Q: What does r2SCAN give for cubic Sr2NiTaO6 [Fm-3m] (spins antiparallel between neighbouring (111) planes)?
A: The electronic DOS in a window of about ±0.4 eV centered on the Fermi energy is 0.278 states/eV per atom, the highest spin moment of any atom is 0.905 Bohr magnetons and the E − E(FM start) is 233.9 meV per Ni atom.

Q: What does rVV10 give for trigonal NbWZr2S8 [P3m1] (under 1 GPa)?
A: The electronic DOS in a window of about ±0.4 eV centered on the Fermi energy is 0.360 states/eV per atom.

Q: What does HSE06 give for orthorhombic Ca2Nb2SnGe [Cmcm]?
A: The electronic DOS in a window of about ±0.4 eV centered on the Fermi energy is 0.522 states/eV per atom.

Task: estimate the r2SCAN result for tetragonal Ni12InSi3 [P4/mmm].
Answer: electronic DOS in a window of about ±0.4 eV centered on the Fermi energy 0.760 states/eV per atom